Calculations on orthorhombic Hf3ZnN (Cmcm, No. 63) with r2SCAN yield a bulk modulus of 162 GPa.
Calculations on monoclinic V2CuAl (P2_1/m, No. 11) with r2SCAN yield a nearest neighbours (Cu–Al) of 2.53 Å and a nearest neighbours (V–V) of 2.53 Å.
With r2SCAN, we obtain for Sr3Au2Zn (Pnma) a resistivity times mean free path along worst axis of 48.6 ×10⁻¹⁶ Ω m².
With r2SCAN, we obtain for CaLaNi2P2 (P-3m1) a resistivity times mean free path along worst axis of 365 ×10⁻¹⁶ Ω m².
With r2SCAN, we obtain for monoclinic YTiF7 (P2_1/c, No. 14) a mean Bader basin volume (Y) of 11.8 Å³, a mean Bader basin volume (Ti) of 6.5 Å³ and a mean Bader basin volume (F) of 14.5 Å³.
With r²SCAN+rVV10, we obtain for Y8Ge3PTe4 (R-3m) a plasma frequency of 2.72 eV, a rms Fermi velocity of 6.71 ×10⁵ m/s, a resistivity times mean free path of 45.0 ×10⁻¹⁶ Ω m², a lowest plasma frequency of 2.51 eV, a highest plasma frequency of 2.82 eV and a resistivity times mean free path along best axis of 42.4 ×10⁻¹⁶ Ω m².
Calculations on tetragonal Ca4ZrPd5 (P4/mmm, No. 123) with r2SCAN yield a plasma frequency of 3.81 eV, a rms Fermi velocity of 5.21 ×10⁵ m/s, a resistivity times mean free path of 19.2 ×10⁻¹⁶ Ω m², a lowest plasma frequency of 2.37 eV, a highest plasma frequency of 4.35 eV and a resistivity times mean free path along best axis of 15.3 ×10⁻¹⁶ Ω m².
Calculations on tetragonal BaCu2GeS4 (I-42m, No. 121) with r2SCAN yield a field gradient Vzz (Ba) of 2.12 ×10²¹ V/m², a field gradient's asymmetry (Ba) of 0.00, a quadrupole coupling size (Ba) of 12.1 MHz, a highest NQR line (Ba) of 6.04 MHz, a field gradient Vzz (Cu) of 5.02 ×10²¹ V/m² and a field gradient's asymmetry (Cu) of 0.00.
With r²SCAN+rVV10, we obtain for monoclinic C7H7N5S (C2/c, No. 15) an electrons per atom (filled shells, C 2p) of 2.5, a band centre from the valence band top (filled shells, C 2p) of -5.42 eV, an electrons per atom (filled shells, H 1s) of 0.6, a band centre from the valence band top (filled shells, H 1s) of -6.79 eV, an electrons per atom (filled shells, N 2p) of 3.4 and a band centre from the valence band top (filled shells, N 2p) of -5.43 eV.
With r2SCAN, we obtain for monoclinic La2PtAu (P2_1/m, No. 11) a mean Bader basin volume (La) of 22.7 Å³, a mean Bader basin volume (Pt) of 30.6 Å³ and a mean Bader basin volume (Au) of 30.2 Å³.
With r2SCAN, we obtain for tetragonal Sc3Ru2Pt (P4/mmm, No. 123) a states at Fermi level with spin-orbit coupling of 0.40 per eV per atom and a cohesive energy with spin-orbit coupling of 5.78 eV/atom.
Calculations on monoclinic Sr3CaCu2O6 (Cm, No. 8) with r2SCAN yield a volume of 14 Å³ per atom.